Nb in place of one Al atom 2.1 Å below the Al/Ru-terminated RuAl(110) surface | rev-vdW-DF2 | z(Nb) − z(top atoms of clean surface) -2.05 angstrom | Nb displacement from the ideal lattice site 0.07 angstrom | r(Nb–nearest Ru) 2.61 angstrom | r(Nb–nearest Al) 2.98 angstrom | atoms-in-molecules (AIM) charge of niobium 1.23 e | largest shift in a host atom's position 0.09 angstrom